DFT results

1. Sr3La2Sb3 (P63/mcm): PBE volume per atom 35 Å³ per atom
2. WCs₂Cl₆ (#139): r2SCAN+rVV10 computed band gap Eg 0.3 eV
3. WPt2Zn (P4/mmm): r2SCAN volume per atom 15 Å³ per atom
4. Th2SbON (Cmme): HSE06 volume per atom 21 Å³ per atom